formula & space group & system & functional & remark & result \\
\hline
wurtzite GaN & P6$_{3}$mc, #186 & (P$_{\mathrm{N}}$–Li$_{\mathrm{i}}$) defect complex, charge +1, atom: Li with 3 N at 1.98 to 1.99 Å, 6 Ga at 2.34 to 2.45 Å and 1 P at 2.54 Å, part of the defect & PBEsol ΔSCF on r²SCAN geometries & such values missed their lab check, which had only other elements & core-level Li 1s binding-energy shift (relative to Li on Ga's site at charge -2) 3.63 eV \\
diamond-cubic Ge & - & Fe$_{\mathrm{Ge}}$ center, at the measured lattice, charge -2, spin 2, about D2d symmetry, nucleus: Ge with 4 Ge at 2.45 Å, 7.99 Å from the atom with the most spin, mean of 8 alike & HSE06 hybrid DFT & - & net spin on the atom (in its Voronoi cell) 0.005 electrons; net s spin on the atom (in its PAW sphere) 0.001 electrons; net p spin on the atom (in its PAW sphere) 0.002 electrons \\
reaction Ir(CH2CHCHCH2)(Cp)* → Ir(CH2CHCHCH2)* + (Cp)* on Ir(211) precovered with 5.5 H per nm² & - & slab area 1.82 × 10⁻¹⁴ cm² per cell & RPBE//rev-vdW-DF2 & the barrier may be far too high, as the path may not begin at the reactant's lowest pose; the clean surface was searched harder than the layer; DFT didn't follow the whole path; the clean surface's value is doubtful; it binds differently on the clean surface & energy of the transition state less that on the clean surface, both relative to the gas 2.62 eV \\
the aqueous cleavage of the Si-O bond of Si(NH2)3-OSiH3 (a cluster model of silicon oxynitride) by HF with HCl & - & 3 further explicit waters, etchant at 1 mol/L, its parts already together, associative path & ωB97M-V/SMD//B3LYP-D4 & this method missed its lab check & electronic energy of the reactant complex relative to the separated reactants -102.5 kJ/mol; electronic energy of the first transition state relative to the separated reactants (Si-F forms) -86.9 kJ/mol; electronic energy of the first intermediate relative to the separated reactants (adduct) -195.8 kJ/mol; electronic energy of the second transition state relative to the separated reactants (Si-O forms) -167.8 kJ/mol; electronic energy of the second intermediate relative to the separated reactants (adduct) -185.5 kJ/mol; electronic energy of the third transition state relative to the separated reactants (H transfer) -173.6 kJ/mol \\
tetragonal GeO$_{2}$ & - & He$_{\mathrm{i}}$ center, at the lowest point of the migration energy curve & r2SCAN meta-GGA & not checked against measurements & lowest principal value of the elastic dipole (positive if it expands the crystal) (charge 0) 2.1 eV; middle principal value of the elastic dipole (positive if it expands the crystal) (charge 0) 2.3 eV; highest principal value of the elastic dipole (positive if it expands the crystal) (charge 0) 10.9 eV \\
rock-salt MgO & - & (N$_{\mathrm{O}}$–V$_{\mathrm{Mg}}$) defect complex, charge 0, spin 1/2, about Cs symmetry, nucleus: N with 1 O at 1.42 Å and 3 Mg at 2.10 to 2.21 Å, part of the defect and with the most spin & HSE06 hybrid DFT & this charge is never the stable one & principal ¹⁴N hyperfine value (smallest in size) -2.20 MHz; principal ¹⁴N hyperfine value (middle in size) -3.69 MHz; principal ¹⁴N hyperfine value (largest in size) 103 MHz; core-polarization part of the isotropic ¹⁴N hyperfine coupling -34.5 MHz \\
Co & Fm-3m, #225 & close-packed A-step edge (square microfacet) on the (111) face, vicinal model: unreconstructed (223), single-height steps, terrace width = 9.9 Å & DFT (PBEsol) & the same calculation in r2SCAN+rVV10 missed its lab check & step formation energy per period 527 meV; step formation energy per length 215.2 meV/Å \\
LaCl$_{3}$ (10-10) surface & - & reaction LaH* + 2 Cl* → La vacancy + LaHCl2(g) at a top La atom (originally bonded to 8 Cl), periodic surface cell, 1.96 nm² in area & RPBE//r²SCAN+rVV10 & not checked against measurements & desorption energy of the etch product 2.78 eV \\